When MgZn$_{2}$SSe$_{2}$ (P3m1, trigonal) is calculated with HSE06, the computed band gap is 0.77 eV.

We ran LDA on SnBe$_{3}$S$_{3}$Se (Pmm2, orthorhombic) (remark: doubtful: the gap is so narrow that the bands may be crossed or inverted) and found that its computed band gap is 0.04 eV.

We ran r2SCAN on TiSnTaSe$_{6}$ (titanium tin tantalum selenide) (P3m1, trigonal) and found that its computed band gap is 0.00 eV.

We ran GLLB-SC on Te2SeSO8 (Cm) and found that its computed band gap is 4.94 eV.